Simulation summary

compound; space group; system; functional; work function Φ [eV]
Au2CaIn2(100) surface; #139; film 4.3 angstroms in thickness; rMS-RPBEl; 3.83